DFT results

Cd4 Mg2 S4 Se1 Te1 (#8)
functional: HSEsol
remark: doubtful: it includes the strain energy of another functional's geometry
mixing energy relative to Mg2Cd4Se5Te and Mg2Cd4S5Te in the Cm structure: 1.360 meV atom⁻¹

Mg2Cd4Se2S3Te (Cm)
functional: MS0
remark: doubtful: it includes the strain energy of another functional's geometry
mixing energy relative to Mg2Cd4Se5Te and Mg2Cd4S5Te in the Cm structure: -2.612 meV atom⁻¹

Cd4 Mg2 S2 Se3 Te1 (#8)
functional: PBEsol+D3(BJ)
remark: doubtful: it includes the strain energy of another functional's geometry
mixing energy relative to Mg2Cd4Se5Te and Mg2Cd4S5Te in the Cm structure: -3.119 meV atom⁻¹